DFT results

formula, space group, system, method, substitutional energy [eV]
Ba1 Br2 H1, "P2/m, #10", "europium incorporated on the barium sublattice (10-fold site), 1-in-8 replacement", HSE, 0.62